Simulation summary

DFT-r2SCAN gives rhombohedral Zr₂GaN [R3̄m] a single-crystal elastic constant C33 of 237.4 GPa, a single-crystal elastic constant C44 of 90.85 GPa, a νH of 0.267, a longitudinal sound velocity vl (polycrystalline) of 6.194 km/s, a polycrystalline shear wave velocity of 3.491 km/s and a θD from elastic constants of 458.3 K.